DFT results

Compound  Space group  System  Theory  Result
Cd2HgS2Te  I-4m2  (100) surface, 6.5 Å film  r2SCAN+D4  specific surface energy 0.4 J m-2
Au2CsO2Rb  Immm, no. 71  -  DFT (PBEsol)  bulk elastic modulus 27 GPa